Simulation summary

| Crystal | Space group | Method | Formation energy [eV atom⁻¹] |
|---|---|---|---|
| V5B6 | Cmmm | r²SCAN | -0.9 |